Calculated properties

## RhPt2CuAl8 in P422, Pd substituting for Pt (next to 8 Al and 2 Cu), 1 in 4
SevenNet-0 (machine-learned potential) results
substitution energy: 0.70 eV

## K2NaZnF6, (110)-oriented film, about 9 Å thick, with Br for the outermost F
HSE03 results
density of states within about 0.2 eV of the Fermi level: 0.048 states/eV per atom

## PdCu4 in C2/m, Au_Pd, 1 in 6
r2SCAN results
density of states within about 0.4 eV of the Fermi level: 0.301 states/eV per atom

## rock-salt SnAs in Fm-3m, H_i^{×}, 32-atom cell, Sn-rich
PBEsol results
remark: doubtful
defect formation energy: 0.85 eV

## Pb3S2I2 in C2/m
PET-OMat-S (machine-learned potential) results
remark: without LO-TO splitting
top optical phonon: 220 cm⁻¹

## Ni2AuAgSn4(010) in C2/m, 10.2 Å film
PBEsol results
surface energy: 1.08 J/m²

## Mg4Ag3Sn in R-3m, Mg_Sn^{×}, 32-atom cell
r2SCAN results
mean outward shift of the defect site's first shell of neighbours: -0.056 Å
largest shift of a host atom: 0.135 Å

## BaAuBiSe3 in P21/m
WC results
computed band gap: 0.57 eV